{"formula": "Be-doped rock-salt MgO (1 Be replacing Mg in 16 formula units)", "case": "film orientation (001), biaxial strain +2%, space group Cm (No. 8), pseudocubic frame with a ≤ b", "xc": "DFT (LDA)", "remark": "not checked against measurements; includes local shifts around the defects", "average polar displacement of Mg along a [Å]": 0.021, "mean polar displacement Δ_Mg along b [Å]": 0.021, "polar displacement parallel to c averaged over magnesium sites [Å]": 0.014, "formal-charge ionic polarization [μC/cm²]": 11.8}
{"formula": "Be-doped rock-salt MgO (5 Be replacing Mg in 16 formula units)", "case": "one SQS supercell relaxed to zero stress, P1 symmetry, pseudocubic a ≤ b ≤ c", "xc": "DFT-PBEsol", "remark": "not checked against measurements; includes local shifts around the defects", "average polar displacement of Mg along a [Å]": 0.029, "mean polar displacement Δ_Mg along b [Å]": 0.006, "polar displacement parallel to c averaged over magnesium sites [Å]": 0.156, "formal-charge ionic polarization [μC/cm²]": 58.4}
{"formula": "Be-doped rock-salt MgO (4 Be replacing Mg in 16 formula units)", "case": "one special quasirandom structure, (111) film biaxially strained by +2%, space group P1, pseudocubic a ≤ b ≤ c", "xc": "r²SCAN+rVV10", "remark": "not checked against measurements; for one orientation of the dopants; includes local shifts around the defects", "average polar displacement of Mg along a [Å]": 0.049, "mean polar displacement Δ_Mg along b [Å]": 0.056, "polar displacement parallel to c averaged over magnesium sites [Å]": 0.076, "formal-charge ionic polarization [μC/cm²]": 54.1}
{"formula": "Be-doped rock-salt MgO (1 Be replacing Mg in 16 formula units)", "case": "(111) film clamped to the lattice of TiN, space group Cm, pseudocubic axes a ≤ b ≤ c", "xc": "DFT-PBEsol", "remark": "not checked against measurements; includes local shifts around the defects", "average polar displacement of Mg along a [Å]": 0.018, "mean polar displacement Δ_Mg along b [Å]": 0.018, "polar displacement parallel to c averaged over magnesium sites [Å]": 0.018, "formal-charge ionic polarization [μC/cm²]": 11.2}
{"formula": "Be-doped rock-salt MgO (2 Be replacing Mg in 16 formula units)", "case": "one quasi-random atomic arrangement, (001) film strained -2% along both in-plane directions, symmetry P1, pseudo-cubic axes ordered a ≤ b", "xc": "r²SCAN+rVV10", "remark": "not checked against measurements; includes local shifts around the defects", "average polar displacement of Mg along a [Å]": 0.020, "mean polar displacement Δ_Mg along b [Å]": 0.007, "polar displacement parallel to c averaged over magnesium sites [Å]": 0.033, "formal-charge ionic polarization [μC/cm²]": 19.2}
{"formula": "a (110) superlattice of rock-salt MgO and BeO", "case": "2 and 2 cation planes in turn, stress-free, space group P1, pseudocubic axes a ≤ b", "xc": "DFT (LDA)", "remark": "not checked against measurements; the rock-salt cell is probably only metastable", "average polar displacement of Mg along a [Å]": 0.000, "mean polar displacement Δ_Mg along b [Å]": 0.000, "polar displacement parallel to c averaged over magnesium sites [Å]": 0.112, "formal-charge ionic polarization [μC/cm²]": 90.3}
{"formula": "B1-MgO/B1-BeO (001) superlattice", "case": "2 and 1 cation planes in turn, stress-free, space group Cc, pseudocubic axes a ≤ b", "xc": "r²SCAN+rVV10", "remark": "not checked against measurements; the rock-salt cell is probably only metastable; functionals give different forms of the rock-salt cell; functionals give different space groups", "average polar displacement of Mg along a [Å]": 0.000, "mean polar displacement Δ_Mg along b [Å]": 0.091, "polar displacement parallel to c averaged over magnesium sites [Å]": 0.138, "formal-charge ionic polarization [μC/cm²]": 55.1}